First-principles data

compound  case  method  remark  shortest bond from adsorbate Cl to surface Nb [Å]  largest change in Si-Cl bond length on adsorption [Å]
SiCl4 adsorbed on bare Nb(110)  coverage 0.81 per nm², intact  r²SCAN+rVV10  at best metastable, as a reacted form is lower in r2SCAN+rVV10  2.87  0.022